First-principles data

Formula & Space group & System & Theory & Remark & Result \\
\hline
Al-for-In substitution with H introduced near the bixbyite In$_{2}$O$_{3}$(001)/amorphous Al$_{2}$O$_{3}$ heterointerface & - & 1.1 Å into the bixbyite In2O3 from interface 1 & r²SCAN & one site in one model; not checked against measurements & ΔE$_{pass}$ (vs. molecular H$_{2}$, E$_{F}$ at bixbyite In$_{2}$O$_{3}$ midgap, negative if exothermic) -2.10 eV \\
aqueous-phase reaction between H$_{2}$O and GaCl$_{2}$(SbH$_{2}$)(H$_{2}$O) forming GaCl$_{2}$(OH)(H$_{2}$O) and SbH$_{3}$ & - & undissociated molecules at 1 mol/L in pure water, no explicit solvent & LC-ωPBE-D3(BJ)/SMD//B3LYP-D4 & checked against only a few measurements & G(products) − G(reactants) at 25 °C 6.6 kJ mol⁻¹ \\
CaPtCd & Pnma & r2SCAN structure, axes b < a < c & r2SCAN + Boltzmann transport with a constant relaxation time & this method missed its lab check on Hall coefficients for a constant mean free path & weak-field ordinary Hall coefficient at 295 K with the magnetic field along the a axis 0.920 ×10⁻¹⁰ m³/C; weak-field ordinary Hall coefficient at 295 K with the magnetic field along the b axis -1.70 ×10⁻¹⁰ m³/C; ordinary Hall coefficient R$_{0}$ in the low-field limit (T = 295 K, H ∥ c, negative for electrons) -0.269 ×10⁻¹⁰ m³/C; orientationally averaged weak-field ordinary Hall coefficient at 295 K -0.350 ×10⁻¹⁰ m³/C \\
HexSH adsorbed on bare Mo(110) & - & coverage 0.89 per nm², intact & rev-vdW-DF2 & the same calculation in r2SCAN+rVV10 missed its lab check; at best metastable, as a reacted form is lower in r2SCAN+rVV10 & adsorption energy (negative if bound) -2.01 eV \\
initially bare NiSi(010), in the setting Pnma, whose b is the shortest axis, after adsorbing 10.6 Cl per nm² & - & removal of one surface atom as NiCl2(g), 1.13 nm² cell & rev-vdW-DF2//r2SCAN+rVV10 & not checked against measurements; a rebuilt layer, which a real surface needn't reach; an upper bound; the starting surface has a lower form & ΔE$_{removal}$ at the most favorable site found, with any ligands drawn from the surface 4.20 eV \\
amorphous HfO$_{2}$ with 6.7 OH groups/nm² & - & Cl atom (bonded to Mo; accepting an H bond from O) of intact adsorbed MoO2Cl2, coverage 0.84 per nm² & HSE06 ΔSCF on r2SCAN+rVV10 geometries & not checked against measurements; one small patch, and a learned potential made the glass & chemical shift ΔE$_{b}$ of the chlorine 2p3/2 binding energy relative to chlorine bonded to molybdenum in MoO$_{2}$Cl$_{2}$ vapour -3.37 eV \\
clean TiN(100) & - & reaction RuCp2 → C10H9Ru* + H* (by C-H scission, with the H going to the surface's N; RuCp2 = bis(cyclopentadienyl)ruthenium) at a full inhibitor layer of acetic acid (bound by AcOH → C2H3O2* + ½ H2; 5.6 per nm²), 1.78 nm² cell, gas at 10 Pa & transition-state theory on rev-vdW-DF2//r2SCAN+rVV10 & not checked against measurements; a higher saddle may lie on the way; a product has no bond to the surface, and might desorb; the product can fall back, so it assumes a further step that takes 1 s; with estimated vibrations & log10 of the site-normalised net rate (s⁻¹) at 150 °C, parallel reactions not considered -41.2; log10 of the site-normalised net rate (s⁻¹) at 250 °C, parallel reactions not considered -35.6; log10 of the site-normalised net rate (s⁻¹) at 350 °C, parallel reactions not considered -31.8 \\
CsCl-type ScPt & - & r2SCAN structure & HSE06 + Boltzmann transport with a constant relaxation time & the same calculation in r2SCAN missed its lab check on Hall coefficients for a constant mean free path; the lattice has imaginary phonons at 295 K in one or more functionals & low-field Hall coefficient R$_{0}$ at T = 295 K 0.086 ×10⁻¹⁰ m³/C \\
CuAl2 & I4/mcm & randomly placed Al vacancies, 6.2 per 100 lattice sites, or 9% of the Al sites & PBEsol & - & g(E$_{F}$), electronic density of states per atom at the Fermi level 0.37 states/(eV atom) \\
Σ87 (11 -7 2)[11-2] symmetric tilt grain boundary in bcc Ta & - & - & r²SCAN & not checked against measurements & Griffith work of fracture of the perfect crystal on the boundary planes 5.59 J/m2 \\
(2×1)-reconstructed Si$_{0.5}$Ge$_{0.5}$(100) with each dimer atom capped by one H & - & AsH3 adsorbed, 1.22 nm² cell & rev-vdW-DF2//r2SCAN+rVV10 & not checked against measurements; one random arrangement of the alloy & molecular adsorption energy (negative if bound) -0.21 eV \\
Nd-doped wurtzite GaN with Nd on 4.17% of cation sites & - & stress-free, one quasi-random Ga46Nd2N48 cell, uniform polarization reversal through the layered hexagonal structure & LDA & the same calculation in r2SCAN+rVV10 missed its lab check; real films switch at far lower fields & ideal coercive field from the steepest point of the switching energy profile, forward 39.3 MV/cm; intrinsic switching field from the maximum slope of the energy path, backward 39.3 MV/cm \\
two-atom system of uncharged Sn and Ba in free space & - & lowest electronic state found, head-on collision, by centre-of-mass energy & scalar-relativistic LDA & not checked against measurements & r$_{min}$(E = 1 eV) 2.252 Å; r$_{min}$(E = 3 eV) 2.114 Å; r$_{min}$(E = 10 eV) 1.881 Å; r$_{min}$(E = 30 eV) 1.611 Å; r$_{min}$(E = 100 eV) 1.284 Å; r$_{min}$(E = 300 eV) 1.007 Å \\
pristine CoSi$_{2}$(111) terminated by a complete Si–Co–Si triple layer & - & surface Si atom (bonded to 3 Co and 3 Si, and to N of the adsorbate; level with the adsorbate-free surface's top heavy atom) beside intact adsorbed tBuNH2, coverage 0.91 per nm² & PBEsol ΔSCF on r2SCAN+rVV10 geometries & its lab check passed, but had no case like this & Si 2p3/2 binding energy (referenced to the Fermi level, calibrated to one measured line) 99.67 eV; Si 2p3/2 chemical shift referenced to the substrate's own Si 2p3/2 line 0.09 eV \\
H-decorated Σ5 (310)[001] symmetric tilt GB in face-centred cubic Ir & - & interstitial, 4.28 solute atoms per nm² & r²SCAN & - & min. H-Ir interatomic distance, d$_{min}$ 1.73 Å; hydrogen solute charge by Bader partitioning -0.06 e; dilation normal to the GB plane relative to the clean GB 0.10 Å \\
reaction SnF$_{4}$(thf)(g) + e⁻ → SnF$_{4}$⁻(g) + THF(g) & - & thf: tetrahydrofuran & ωB97M-V//ωB97X-D3(BJ) & not checked against measurements & thermochemical threshold E$_{th}$(0 K) -1.40 eV \\
hydroxylated bixbyite In2O3(111), with 3.4 bridging OH per nm² & - & reaction O-H* + O-ZnEt* → (O)2Zn* + C2H6 (later ligand exchange; following O-H* + ZnEt2 → O-ZnEt* + C2H6; the grafted Zn is bonded to one O and one OH of the surface), 1.78 nm² cell & r2SCAN+rVV10 & the saddle covers only part of the step & q$_{B}$(reacting O, TS) -1.27 e; q$_{B}$(reacting H, TS) 0.34 e; q$_{B}$(reacting Zn, TS) 1.21 e; q$_{B}$(reacting C, TS) -0.34 e \\
gas-phase ion-pair formation e⁻ + SiBr(NMe2)2 → Si(NMe2)2⁺ + Br⁻ + e⁻ & - & - & ωB97M-V//ωB97X-D3(BJ) & not checked against measurements & thermochemical threshold E$_{th}$(0 K) 6.38 eV \\
rutile SnO2 & P42/mnm & N on O's site next to a vacancy of O, in its lowest form at each charge & DD-r2SCAN & not checked against measurements & (+2/+1) charge transition level above the VBM 2.08 eV; pressure coefficient of the (+2/+1) transition level relative to the valence band maximum -5 meV/GPa; pressure coefficient of E$_{C}$ − ε(+2/+1) 59 meV/GPa \\
amorphous In-Ga-Zn oxide (In:Ga:Zn = 3:1:1) & - & O atom (bonded to 2 In and 2 Zn; 3.37 Å from the defect) at interstitial H (charge +1; as a hydroxyl; nearest metals In at 2.4 Å, In at 2.8 Å, Zn at 2.8 Å, In at 2.8 Å and In at 2.9 Å) & r²SCAN & not checked against measurements; a learned potential made the glass; without the cell's charged background, about 0.2 eV higher per unit of positive charge; with the core hole its sign may differ & O 1s binding energy shift in the initial-state approximation, relative to the O mean in the pristine film -0.05 eV; initial-state ΔBE(O 1s) vs. the same atom without the defect 0.10 eV \\
gas-phase oxidative addition of SiH$_{4}$ to CuCl to form CuH(SiH$_{3}$)Cl & - & - & ωB97X-D3(BJ) & a species has a lower, rearranged form; a species is a high-lying triplet, not what would really form & net atomic charge of Cu in the product from Hirshfeld population analysis 0.39 e \\
amorphous InGaZnO$_{4}$ with a low mass density of 5.24 g cm⁻³ & - & O atom (bonded to 2 In and 2 Zn at 1.95 to 2.24 Å), defect-free, quenched sample 6 & HSE06 on r2SCAN geometries & such values missed their lab check; a learned potential made the glass & ¹⁷O quadrupole coupling constant (C_Q) 1.86 MHz \\
alpha-Pt$_{2}$Si & - & - & HSE06 & not checked against measurements & ballistic conductance per unit area across the (001) plane 0.992 ×10¹⁵ S/m²; ballistic conductance per unit area across the (100) plane 0.481 ×10¹⁵ S/m²; ballistic conductance per unit area across the (110) plane 0.529 ×10¹⁵ S/m²; ballistic conductance per unit area across the (101) plane 0.690 ×10¹⁵ S/m²; ballistic conductance per unit area across the (111) plane 0.619 ×10¹⁵ S/m²; orientation-averaged ballistic conductance per unit area 0.685 ×10¹⁵ S/m² \\
amorphous Si$_{3}$N$_{4}$ with surface densities of 4.3 NH$_{2}$ and 4.3 NH per nm² & - & benzenethiol adsorbed, 1.16 nm² cell & rev-vdW-DF2//r2SCAN+rVV10 & not checked against measurements; one patch of a glass that a learned potential made; the slab has a lower form & molecular adsorption energy (negative if bound) -0.75 eV \\